Relaxed structures from a DFT study of an O vacancy near the interface of HfO2/SiO2 on Si(001)

They can include metastable forms and reference structures, such as a clean host or a free molecule. Learned potentials proposed many of the starting structures, and made any amorphous part.

A periodic cell (H4Hf33O129Si122, charge +2), relaxed in r2SCAN:
288
Lattice="10.8885 0 0 0 10.8885 0 1.0762 -0.3654 37.9438" pbc="T T T"
O 2.855 2.762 0.173
Si 4.04 3.879 0.223
O 8.324 8.13 0.232
Si 9.465 9.285 0.219
Si 2.013 7.058 0.33
Si 1.593 1.755 0.365
Si 4.117 9.407 0.374
Si 7.515 1.817 0.503
Si 7.21 6.975 0.46
Si 9.195 3.601 0.554
Si 0.253 8.163 1.531
Si 2.837 0.072 1.587
Si 5.684 2.8 1.629
Si 8.483 0.044 1.69
Si 3.038 5.477 1.706
Si 5.64 8.211 1.721
Si 0.1 2.781 1.829
Si 8.324 5.391 1.782
Si 4.279 1.398 2.94
Si 1.567 4.17 3.034
Si 9.794 6.809 2.967
Si 1.538 9.553 2.968
Si 7.042 9.589 3.012
Si 6.933 4.118 3.133
Si 4.346 6.824 3.1
Si 9.783 1.315 3.165
Si 5.637 0.047 4.368
Si 8.353 2.724 4.437
Si 2.935 2.752 4.365
Si 0.219 5.5 4.428
Si 2.917 8.211 4.378
Si 8.41 8.181 4.357
Si 0.259 -0.035 4.476
Si 5.647 5.482 4.519
Si 4.293 9.563 5.743
Si 1.607 1.387 5.768
Si 6.986 1.376 5.767
Si 4.257 4.097 5.784
Si 9.739 4.108 5.761
Si 7.06 6.85 5.783
Si 1.574 6.858 5.762
Si 9.742 9.513 5.776
Si 8.367 0.009 7.114
Si 0.218 2.742 7.133
Si 5.64 2.744 7.138
Si 2.915 5.484 7.134
Si 5.666 8.206 7.134
Si 2.954 0.033 7.156
Si 8.395 5.465 7.161
Si 0.209 8.173 7.16
Si 4.316 1.393 8.516
Si 9.719 1.375 8.47
Si 1.566 4.128 8.486
Si 7.003 4.097 8.491
Si 4.3 6.824 8.484
Si 9.745 6.823 8.528
Si 1.575 9.542 8.489
Si 7.03 9.557 8.498
Si 11.059 -0.009 9.838
Si 2.957 2.796 9.848
Si 5.695 0.037 9.876
Si 8.349 2.719 9.864
Si 5.652 5.46 9.873
Si 11.1 5.457 9.891
Si 2.954 8.194 9.864
Si 8.369 8.187 9.889
Si 1.566 1.388 11.077
Si 9.686 4.1 11.198
Si 1.587 6.834 11.218
Si 6.992 6.827 11.231
Si 4.359 9.544 11.2
Si 7.026 1.369 11.292
Si 4.32 4.116 11.278
Si 9.707 9.548 11.27
Si 2.969 0.096 12.427
Si 11.064 2.666 12.454
Si 2.964 5.527 12.62
Si 8.341 5.469 12.605
Si 11.109 8.181 12.596
Si 8.328 -0.031 12.713
Si 5.678 2.74 12.679
Si 5.684 8.194 12.656
Si 1.528 4.059 13.72
Si 1.671 9.61 13.755
Si 9.787 1.329 13.932
Si 4.281 1.323 13.951
Si 7.013 4.127 14.047
Si 9.738 6.825 13.951
Si 4.248 6.933 14.057
Si 7.002 9.494 14.175
Si 2.619 2.538 15.096
Si 10.946 5.194 15.11
Si 0.557 0.186 15.195
Si 8.73 2.964 15.225
Si 5.841 5.774 15.348
Si 3.274 8.785 15.257
Si 5.099 10.419 15.275
Si 8.248 7.855 15.498
O 1.561 1.402 15.604
O 9.85 4.085 15.673
O 7.06 6.774 15.755
H 0.855 5.819 16.184
O 3.039 3.361 16.418
O 8.181 2.177 16.533
O 11.199 10.24 16.574
H 5.386 -0.034 16.67
O 5.091 5.437 16.741
O 2.479 8.651 16.701
O 8.911 8.107 16.97
Si 1.279 9.363 17.573
O 6.472 3.573 17.84
Si 7.846 2.729 18.033
Si 2.579 3.397 17.982
O 10.024 5.918 17.978
O 1.056 3.993 18.083
Si 5.31 4.659 18.146
Si 9.78 7.503 18.228
O 11.22 8.244 18.24
O 9.216 3.484 18.496
O 2.672 1.899 18.55
O 3.823 4.218 18.647
Si 10.49 4.508 18.672
O 1.968 10.274 18.702
O 7.406 1.531 18.989
O 5.958 5.574 19.302
Si 2.072 0.779 19.542
O 8.993 7.739 19.642
O 0.572 1.301 19.893
O 6.666 10.082 19.983
O 10.712 4.771 20.231
Si 7.531 0.554 20.266
O 9.135 0.283 20.4
Si 6.388 5.201 20.829
O 2.948 0.6 20.873
Si 10.386 1.05 21.054
O 7.83 4.537 21.082
Si 9.192 8.004 21.243
Hf 5.994 8.823 21.333
O 5.279 4.169 21.442
O 6.385 6.677 21.518
O 10.37 8.967 21.572
O 7.099 1.212 21.663
O 3.25 5.77 21.667
O 10.023 2.433 21.893
Hf 9.709 4.476 21.854
O 4.144 8.244 21.876
O 9.316 6.594 22.092
O 7.857 8.591 22.066
O 2.848 3.153 22.168
Si 3.883 4.378 22.2
O 1.546 7.712 22.151
O 11.031 0.292 22.333
Si 3.01 7.2 22.372
O 5.379 10.303 22.584
Hf 3.153 1.048 22.797
Hf 0.689 9.248 23.124
O 11.289 4.825 23.152
Hf 7.577 6.653 23.35
O 2.579 9.972 23.291
Hf 6.58 0.868 23.55
O 4.901 1.976 23.588
O 1.588 1.823 23.734
O 6.472 5.019 23.835
O 3.836 4.612 23.857
Hf 10.433 1.553 23.961
O 8.409 2.009 24.019
O 8.859 4.876 23.958
O 3.343 7.225 24.047
O 5.874 7.63 24.046
Hf 4.431 9.212 24.137
Hf 1.841 3.837 24.184
Hf 10.429 6.045 24.739
O 11.456 7.844 24.662
O 10.631 10.619 24.737
O 8.726 7.463 24.799
O 6.228 10.158 24.888
Hf 7.507 3.623 25.043
Hf 5.031 5.936 24.986
O 3.725 0.344 25.064
O 10.996 3.079 25.267
O 1.376 5.494 25.471
O 6.579 1.688 25.552
Hf 4.539 2.218 25.716
O 2.714 3.021 25.903
O 5.581 4.026 25.942
Hf 2.151 7.333 26.008
O 3.714 8.786 26.037
O 6.695 6.275 26.337
O 3.754 6.043 26.511
O 8.612 9.769 26.518
O 9.78 5.994 26.612
Hf 6.833 -0.254 26.752
O 1.453 0.785 26.841
Hf 8.302 7.591 26.792
Hf 10.526 10.434 26.792
O 1.28 9.133 26.874
Hf 3.015 10.485 26.912
O 7.966 3.752 26.958
O 9.924 1.462 27.059
Hf 0.938 2.723 27.171
O 4.693 0.916 27.361
O 6.507 8.812 27.559
Hf 6.487 4.938 27.898
O 9.966 7.946 28.029
O 1.923 6.914 28.065
O 7.283 1.116 28.182
O 10.385 3.914 28.21
O 2.245 3.802 28.319
Hf 8.875 2.488 28.4
O 4.897 3.676 28.472
Hf 3.357 5.493 28.49
O 8.023 6.139 28.571
Hf 9.961 5.856 28.75
O 5.21 6.402 28.853
O 2.774 9.74 28.874
O 10.624 10.345 28.88
Hf 0.83 8.527 28.982
Hf 5.6 1.868 29.156
O 0.954 1.867 29.347
Hf 5.768 8.334 29.39
O 7.221 3.376 29.486
O 5.425 10.492 29.651
O 3.771 1.526 29.916
O 11.063 6.949 30.12
Hf 2.383 2.984 30.205
O 9.305 1.897 30.287
O 2.856 5.157 30.372
O 7.379 8.17 30.372
Hf 3.623 10.379 30.524
Hf 10.921 0.505 30.59
O 9.543 4.656 30.74
O 4.407 8.481 30.892
O 0.922 9.369 30.895
Hf 7.921 3.265 31.409
O 1.988 0.874 31.591
O 1.076 3.665 31.673
Si 10.598 4.491 31.947
Si 7.71 8.381 31.937
O 3.575 3.42 32.013
O 7.068 4.955 32.064
Hf 11.166 7.851 32.119
O 9.17 7.827 32.22
O 9.87 0.124 32.277
Si 5.008 2.659 32.342
O 2.395 7.226 32.272
O 7.459 9.932 32.294
Hf 2.563 5.18 32.452
O 7.717 1.678 32.556
O 11.245 5.803 32.615
O 3.273 9.889 32.712
O 4.331 1.196 32.845
O 6.493 7.591 32.77
Si 8.383 0.244 32.882
O 4.705 5.96 32.945
Si 2.834 0.549 32.971
Hf 4.048 7.984 32.951
O 9.753 3.583 33.053
Si 6.353 5.94 33.092
O 5.445 3.389 33.815
O 11.199 8.714 33.922
O 1.973 0.824 34.283
O 2.412 5.205 34.426
O 8.234 0.092 34.514
O 7.173 5.834 34.509
Si 9.976 3.446 34.703
O 3.41 7.633 34.83
O 11.494 2.894 35.073
O 8.775 2.53 35.249
O 3.483 2.595 35.35
Si 5.108 2.845 35.3
O 9.637 4.919 35.273
O 9.25 7.474 35.261
Si 10.752 8.14 35.339
Si 1.964 1.993 35.402
Si 8.481 6.061 35.445
Si 2.43 6.467 35.419
Si 7.783 1.267 35.515
O 6.178 1.606 35.506
O 11.821 7.003 35.771
O 5.438 3.83 36.591
O 10.787 9.241 36.586
O 1.862 1.292 36.881
O 2.867 5.889 36.896
O 8.128 0.795 37.029
O 7.871 5.992 36.965
H 5.839 9.609 37.109
H 10.784 3.692 37.194
O 4.106 7.902 37.884

A periodic cell (H4Hf33O129Si122, charge +2), relaxed in r2SCAN:
288
Lattice="10.8885 0 0 0 10.8885 0 1.0762 -0.3654 37.9438" pbc="T T T"
Si 1.599 1.725 0.049
O 8.428 8.154 0.163
Si 9.555 9.333 0.198
Si 2.148 7.14 0.318
Si 4.257 9.464 0.358
Si 7.777 1.928 0.45
Si 9.381 3.757 0.529
Si 7.283 7.055 0.498
Si 4.688 4.294 0.744
Si 2.925 0.17 1.445
Si 0.382 8.243 1.475
Si 8.645 0.118 1.639
Si 0.345 2.883 1.667
Si 5.763 8.317 1.745
Si 5.99 2.756 1.792
Si 8.445 5.484 1.778
Si 3.145 5.637 1.804
Si 4.352 1.431 2.929
Si 1.678 9.647 2.914
Si 9.929 6.902 2.954
Si 7.189 9.694 3.009
Si 10.001 1.416 3.065
Si 1.71 4.206 3.051
Si 7.168 4.199 3.231
Si 4.51 6.954 3.181
Si 5.762 0.112 4.347
Si 8.551 8.273 4.332
Si 0.408 0.052 4.42
Si 3.08 2.818 4.363
Si 8.587 2.776 4.427
Si 0.353 5.578 4.393
Si 3.038 8.326 4.37
Si 5.799 5.553 4.538
Si 7.138 1.455 5.731
Si 1.705 6.939 5.741
Si 9.884 9.605 5.746
Si 1.744 1.448 5.762
Si 4.397 4.165 5.788
Si 9.909 4.181 5.774
Si 7.213 6.938 5.785
Si 4.423 9.643 5.755
Si 3.084 0.105 7.147
Si 8.495 0.077 7.078
Si 0.367 2.805 7.123
Si 5.788 2.809 7.108
Si 8.535 5.534 7.141
Si 3.041 5.56 7.104
Si 0.336 8.248 7.123
Si 5.796 8.274 7.118
Si 9.842 1.44 8.453
Si 4.454 1.462 8.499
Si 1.703 4.198 8.474
Si 7.131 4.166 8.475
Si 4.423 6.889 8.472
Si 9.879 6.895 8.511
Si 1.697 9.604 8.476
Si 7.162 9.628 8.479
Si 0.285 0.047 9.809
Si 5.817 0.093 9.845
Si 8.465 2.78 9.831
Si 3.087 2.86 9.816
Si 5.77 5.519 9.844
Si 3.068 8.25 9.841
Si 0.333 5.517 9.858
Si 8.489 8.249 9.855
Si 1.681 1.454 11.046
Si 9.798 4.162 11.17
Si 1.698 6.886 11.202
Si 7.108 6.89 11.206
Si 4.474 9.604 11.179
Si 7.139 1.425 11.268
Si 4.435 4.173 11.26
Si 9.818 9.602 11.252
Si 3.081 0.155 12.379
Si 11.162 2.72 12.402
Si 5.783 2.785 12.644
Si 8.454 5.531 12.561
Si 3.066 5.569 12.591
Si 5.785 8.239 12.621
Si 11.21 8.226 12.566
Si 8.427 0.017 12.68
Si 1.616 4.099 13.693
Si 1.778 9.664 13.706
Si 4.378 1.375 13.929
Si 9.883 1.387 13.897
Si 9.832 6.878 13.945
Si 7.121 4.181 14.001
Si 4.353 6.966 14.034
Si 7.093 9.542 14.151
Si 2.692 2.562 15.047
Si 0.643 0.221 15.119
Si 11.028 5.228 15.079
Si 8.818 3.018 15.171
Si 3.365 8.816 15.198
Si 5.179 10.453 15.238
Si 5.94 5.796 15.299
Si 8.312 7.9 15.467
O 1.654 1.417 15.596
O 9.936 4.123 15.684
O 7.131 6.813 15.759
H 0.927 5.842 16.171
O 3.072 3.405 16.386
O 8.224 2.228 16.477
O 11.242 10.247 16.492
H 5.455 -0.006 16.639
O 2.537 8.654 16.642
O 5.216 5.387 16.703
O 8.944 8.147 16.975
Si 1.32 9.364 17.471
Si 2.597 3.431 17.929
O 6.457 3.459 17.928
Si 7.886 2.695 17.986
O 10.047 5.943 17.995
O 1.073 4.015 18.084
Si 5.343 4.617 18.105
Si 9.826 7.535 18.199
O 11.271 8.264 18.202
O 2.679 1.937 18.517
O 9.215 3.501 18.496
O 3.837 4.246 18.618
Si 10.498 4.516 18.636
O 1.99 10.285 18.619
O 7.567 1.433 18.925
O 5.981 5.525 19.293
Si 2.062 0.783 19.437
O 9.072 7.763 19.655
O 11.444 1.284 19.831
O 6.698 10.038 19.977
Si 7.569 0.512 20.236
O 10.693 4.74 20.224
O 9.153 0.212 20.521
O 2.935 0.579 20.782
Si 6.335 5.128 20.819
Si 10.44 1.012 21.044
O 7.779 4.492 21.154
Si 9.172 7.967 21.26
Hf 5.963 8.752 21.259
O 5.212 4.103 21.43
O 6.301 6.599 21.529
O 7.053 1.213 21.598
O 3.197 5.721 21.703
O 10.269 8.97 21.738
Hf 9.688 4.437 21.817
O 10.043 2.381 21.913
O 4.123 8.191 21.952
O 7.786 8.494 22.043
O 2.739 3.116 22.124
O 9.299 6.545 22.099
Si 3.811 4.304 22.181
O 1.515 7.685 22.177
O 11.215 0.302 22.294
Si 2.971 7.148 22.404
O 5.396 10.211 22.534
Hf 3.03 1.011 22.682
O 11.239 4.788 23.174
Hf 0.686 9.225 23.164
Hf 7.516 6.564 23.315
O 2.595 9.946 23.308
Hf 6.518 0.827 23.457
O 4.785 1.868 23.495
O 1.596 1.804 23.823
O 6.411 4.934 23.843
Hf 10.423 1.542 23.937
O 3.791 4.487 23.864
O 8.372 1.941 24.023
O 8.808 4.821 23.971
O 3.295 7.138 24.083
O 5.835 7.535 24.083
Hf 4.43 9.153 24.119
Hf 1.777 3.812 24.222
Hf 10.379 6.02 24.72
O 11.43 7.815 24.704
O 10.598 10.598 24.701
O 8.668 7.393 24.782
O 6.254 10.087 24.808
Hf 7.466 3.56 25.028
Hf 4.971 5.859 24.991
O 3.762 0.247 25.137
O 10.938 3.02 25.299
O 6.473 1.63 25.495
O 1.31 5.454 25.503
Hf 4.437 2.195 25.605
O 5.535 3.959 25.947
O 2.644 3.026 25.979
Hf 2.13 7.266 26.047
O 3.686 8.718 26.055
O 6.63 6.229 26.345
O 8.642 9.668 26.458
O 3.716 5.939 26.555
O 9.713 5.929 26.6
Hf 6.91 10.555 26.63
O 1.413 0.728 26.803
Hf 8.266 7.505 26.765
Hf 10.537 10.387 26.758
O 1.258 9.072 26.907
Hf 2.982 10.432 26.918
O 7.884 3.699 26.972
O 9.881 1.395 27.084
Hf 0.916 2.667 27.225
O 4.464 1.059 27.389
O 6.481 8.795 27.494
Hf 6.4 4.909 27.881
O 9.924 7.858 28.044
O 7.208 1.037 28.109
O 1.919 6.869 28.125
O 10.325 3.839 28.218
Hf 8.783 2.43 28.345
O 2.161 3.741 28.465
O 4.812 3.685 28.47
Hf 3.322 5.398 28.553
O 7.966 6.053 28.577
Hf 9.909 5.791 28.74
O 10.546 10.291 28.843
O 5.153 6.394 28.867
O 2.66 9.78 28.94
Hf 5.474 1.776 28.993
Hf 11.648 8.47 28.997
Hf 5.693 8.337 29.319
O 1.028 1.746 29.373
O 7.065 3.242 29.529
O 5.297 10.471 29.507
O 11.029 6.859 30.127
O 9.307 1.932 30.231
O 3.949 1.583 30.306
O 7.319 8.21 30.286
Hf 2.364 2.889 30.364
O 2.997 4.95 30.496
Hf 10.806 0.451 30.554
Hf 3.569 10.38 30.561
O 9.423 4.685 30.724
O 4.4 8.525 30.896
O 11.627 9.333 30.905
Hf 7.91 3.243 31.36
O 0.927 3.672 31.629
O 1.815 0.822 31.656
Si 10.461 4.487 31.94
Si 7.586 8.324 31.875
Hf 11.034 7.815 32.119
O 9.606 0.12 32.169
O 7.352 1.579 32.223
O 6.834 4.704 32.185
O 2.309 7.221 32.188
O 9.048 7.79 32.175
O 7.237 9.831 32.331
O 3.336 3.379 32.49
Hf 2.368 5.214 32.48
O 6.389 7.453 32.629
O 3.104 9.803 32.649
O 11.098 5.771 32.659
Si 8.115 0.238 32.768
Hf 3.981 7.919 32.921
O 9.534 3.551 32.967
O 4.584 5.909 33.028
Si 2.365 0.274 33.125
Si 6.224 5.855 33.118
O 3.687 1.099 33.595
Si 3.5 2.679 33.919
O 11.132 8.64 33.902
O 1.239 0.371 34.271
O 8.03 0.228 34.407
O 2.32 5.32 34.427
O 7.051 5.881 34.529
Si 9.438 3.393 34.64
O 2.161 2.739 34.834
O 4.719 3.225 34.812
O 3.313 7.727 34.788
O 7.996 2.765 34.952
O 10.559 2.351 35.161
O 9.44 4.882 35.226
O 9.197 7.466 35.236
Si 1.117 1.618 35.326
Si 10.695 8.14 35.362
Si 8.364 6.1 35.476
Si 2.392 6.547 35.458
Si 7.652 1.288 35.552
O 11.772 7.026 35.834
O 6.092 1.35 36
Si 5.116 2.616 36.252
O 10.764 9.299 36.529
O 1.521 1.082 36.812
O 8.508 1.009 36.883
O 2.95 5.973 36.877
O 7.831 6.072 37.011
O 5.825 3.83 37.074
H 10.878 3.872 37.136
H 6.032 9.619 37.096
O 3.879 2.162 37.194
O 4.277 7.938 37.818

A periodic cell (H4Hf33O129Si122), relaxed in r2SCAN:
288
Lattice="10.8885 0 0 0 10.8885 0 1.0762 -0.3654 37.9438" pbc="T T T"
O 2.904 2.842 0.012
Si 1.616 1.853 0.21
O 8.346 8.164 0.154
Si 9.501 9.307 0.27
Si 2.032 7.033 0.367
Si 7.182 7.047 0.379
Si 4.098 9.418 0.375
Si 7.534 1.796 0.474
Si 9.163 3.619 0.531
Si 4.12 3.857 0.455
Si 2.799 0.119 1.498
Si 0.26 8.141 1.523
Si 8.494 0.048 1.686
Si 5.709 2.694 1.704
Si 0.121 2.801 1.729
Si 8.26 5.42 1.699
Si 5.637 8.234 1.696
Si 3.039 5.479 1.766
Si 9.76 6.793 2.943
Si 1.545 9.571 2.932
Si 4.25 1.337 2.967
Si 1.544 4.159 3.043
Si 7.039 9.592 3.014
Si 9.818 1.342 3.122
Si 6.949 4.113 3.122
Si 4.366 6.846 3.116
Si 2.922 2.74 4.346
Si 2.921 8.232 4.349
Si 8.404 8.175 4.331
Si 0.262 -0.029 4.436
Si 5.621 0.011 4.372
Si 8.383 2.734 4.401
Si 0.191 5.493 4.402
Si 5.656 5.474 4.501
Si 6.989 1.381 5.731
Si 1.563 6.864 5.726
Si 9.739 9.517 5.747
Si 1.606 1.376 5.763
Si 4.25 4.091 5.764
Si 9.74 4.102 5.766
Si 7.064 6.842 5.778
Si 4.287 9.543 5.763
Si 2.95 0.027 7.143
Si 8.361 0.008 7.074
Si 0.219 2.732 7.114
Si 5.641 2.74 7.101
Si 2.904 5.486 7.092
Si 8.393 5.459 7.146
Si 0.206 8.173 7.123
Si 5.664 8.185 7.122
Si 4.319 1.39 8.498
Si 9.713 1.365 8.453
Si 1.566 4.126 8.465
Si 6.995 4.089 8.476
Si 4.288 6.808 8.472
Si 9.749 6.821 8.51
Si 1.567 9.532 8.477
Si 7.031 9.554 8.475
Si 5.693 0.027 9.845
Si 11.051 -0.019 9.811
Si 8.342 2.711 9.831
Si 2.957 2.793 9.814
Si 5.642 5.446 9.846
Si 2.946 8.181 9.839
Si 11.099 5.45 9.861
Si 8.368 8.184 9.856
Si 1.56 1.386 11.051
Si 9.681 4.091 11.174
Si 1.582 6.821 11.206
Si 6.987 6.82 11.205
Si 4.353 9.537 11.182
Si 7.023 1.359 11.271
Si 4.313 4.106 11.262
Si 9.702 9.538 11.255
Si 2.964 0.09 12.384
Si 11.055 2.659 12.414
Si 5.672 2.726 12.647
Si 2.958 5.512 12.598
Si 8.338 5.465 12.563
Si 5.676 8.179 12.623
Si 11.103 8.171 12.569
Si 8.322 -0.04 12.686
Si 1.518 4.039 13.704
Si 1.668 9.607 13.728
Si 4.272 1.312 13.925
Si 9.781 1.326 13.913
Si 9.727 6.816 13.935
Si 7.013 4.117 14.016
Si 4.251 6.909 14.045
Si 6.996 9.481 14.153
Si 0.55 0.178 15.147
Si 2.609 2.512 15.06
Si 10.928 5.176 15.074
Si 8.722 2.962 15.185
Si 3.272 8.766 15.208
Si 5.084 10.398 15.235
Si 5.849 5.75 15.311
Si 8.23 7.843 15.469
O 1.56 1.38 15.612
O 9.835 4.078 15.686
O 7.048 6.76 15.77
H 0.826 5.8 16.162
O 3.028 3.338 16.399
O 8.162 2.179 16.511
O 11.176 10.228 16.541
H 5.354 -0.059 16.638
O 5.131 5.364 16.725
O 2.472 8.636 16.671
O 8.885 8.089 16.97
Si 1.262 9.346 17.512
Si 2.563 3.382 17.947
O 6.434 3.471 17.934
Si 7.846 2.679 18.015
O 10.005 5.906 18.01
O 1.04 3.975 18.083
Si 5.3 4.607 18.131
Si 9.77 7.499 18.206
O 11.211 8.234 18.219
O 2.648 1.893 18.549
O 9.194 3.463 18.507
O 3.8 4.202 18.637
Si 10.472 4.483 18.653
O 1.937 10.253 18.67
O 7.495 1.442 18.973
O 5.941 5.525 19.305
Si 2.039 0.752 19.496
O 9.016 7.744 19.655
O 11.429 1.269 19.887
O 6.668 10.04 20.016
O 10.694 4.715 20.23
Si 7.537 0.515 20.281
O 9.127 0.222 20.521
O 2.919 0.558 20.836
Si 6.359 5.142 20.825
Si 10.405 1.011 21.087
O 7.804 4.491 21.119
Si 9.182 7.97 21.256
Hf 5.973 8.759 21.326
O 5.244 4.117 21.448
O 6.352 6.619 21.522
O 7.05 1.202 21.654
O 3.22 5.721 21.71
O 10.326 8.944 21.674
Hf 9.7 4.435 21.843
O 10.036 2.389 21.941
O 4.123 8.191 21.92
O 9.31 6.548 22.093
O 7.825 8.524 22.074
O 2.8 3.103 22.153
Si 3.847 4.314 22.205
O 1.524 7.664 22.203
O 11.128 0.28 22.344
Si 2.989 7.149 22.414
O 5.375 10.235 22.589
Hf 3.107 1.002 22.743
O 11.275 4.779 23.173
Hf 0.688 9.22 23.172
Hf 7.554 6.592 23.34
O 2.591 9.934 23.318
Hf 6.551 0.813 23.534
O 4.848 1.9 23.554
O 1.621 1.781 23.806
O 6.442 4.963 23.819
O 3.816 4.521 23.875
Hf 10.448 1.526 23.995
O 8.399 1.934 24.04
O 8.842 4.83 23.968
O 3.329 7.163 24.09
O 5.858 7.566 24.061
Hf 1.81 3.798 24.231
Hf 4.426 9.164 24.162
Hf 10.425 6.023 24.727
O 11.464 7.819 24.72
O 10.64 10.577 24.736
O 8.719 7.406 24.786
O 6.253 10.08 24.874
Hf 7.485 3.57 25.011
Hf 5.008 5.875 24.995
O 3.763 0.261 25.125
O 11.003 3.027 25.311
O 6.52 1.629 25.537
O 1.365 5.459 25.493
Hf 4.493 2.186 25.67
O 5.573 3.972 25.916
O 2.695 3.023 25.99
Hf 2.159 7.265 26.079
O 3.726 8.721 26.087
O 6.686 6.222 26.315
O 8.654 9.692 26.466
O 3.755 5.955 26.56
O 9.794 5.953 26.602
Hf 6.897 10.509 26.72
O 1.456 0.73 26.823
Hf 8.312 7.513 26.785
Hf 10.558 10.372 26.802
O 7.955 3.72 26.921
O 1.304 9.073 26.93
Hf 3.005 10.427 26.96
O 9.945 1.401 27.054
Hf 0.99 2.675 27.272
O 4.559 0.985 27.4
O 6.581 8.721 27.565
Hf 6.462 4.897 27.873
O 9.978 7.906 28.036
O 7.288 1.029 28.119
O 10.392 3.862 28.196
O 1.949 6.863 28.152
Hf 8.847 2.442 28.307
O 4.877 3.627 28.399
O 2.24 3.754 28.495
O 8.037 6.077 28.539
Hf 3.371 5.407 28.572
Hf 9.987 5.828 28.745
O 5.231 6.329 28.845
O 10.597 10.331 28.862
Hf 5.56 1.778 29.009
O 2.665 9.842 28.968
Hf 11.69 8.518 29.05
O 1.135 1.784 29.395
Hf 5.771 8.249 29.414
O 7.139 3.281 29.459
O 5.388 10.419 29.51
O 9.377 1.957 30.166
O 11.053 6.926 30.152
O 4.077 1.595 30.333
Hf 2.481 2.903 30.444
O 3.155 4.935 30.517
O 7.269 7.998 30.517
Hf 10.915 0.527 30.587
Hf 3.673 10.352 30.579
O 9.532 4.762 30.663
O 4.348 8.446 30.812
O 11.622 9.396 30.945
Hf 8.015 3.37 31.3
O 0.998 3.781 31.571
O 1.95 0.843 31.65
Si 10.544 4.588 31.908
O 7.659 10.167 31.863
O 6.934 4.847 31.976
Si 7.572 8.552 32.031
Hf 11.053 7.909 32.209
O 9.901 0.523 32.327
O 7.507 1.802 32.305
O 2.399 7.294 32.254
O 9.065 7.995 32.343
Hf 2.447 5.336 32.472
O 3.306 3.42 32.59
Si 8.338 0.455 32.719
O 11.155 5.863 32.655
O 3.265 9.84 32.654
O 9.607 3.681 32.931
O 6.23 8.324 32.922
O 4.78 5.961 33.012
Hf 4.234 7.971 33.025
Si 2.511 0.301 33.139
Si 6.268 5.347 33.362
O 3.804 1.179 33.594
O 11.293 8.782 33.949
Si 3.266 2.679 34.04
O 7.322 6.284 34.206
O 8.101 0.214 34.325
O 1.375 0.418 34.288
O 6.26 4.032 34.3
O 2.328 5.273 34.432
Si 9.7 3.548 34.615
O 3.475 7.632 34.847
O 11.028 2.742 35.014
O 8.479 2.683 35.121
O 9.528 5.047 35.144
Si 1.481 1.833 35.164
O 4.095 3.27 35.269
Si 8.48 6.299 35.339
O 9.352 7.645 35.252
Si 10.849 8.267 35.404
Si 7.758 1.282 35.482
Si 2.466 6.508 35.468
O 6.2 1.711 35.581
Si 5.664 3.249 35.557
O 11.885 7.102 35.824
O 10.876 9.35 36.642
O 1.889 1.407 36.699
O 7.813 6.199 36.82
O 8.28 0.792 36.923
O 2.907 5.875 36.903
O 5.904 3.965 36.989
H 10.694 3.687 37.138
H 5.829 9.585 37.093
O 4.107 7.887 37.883
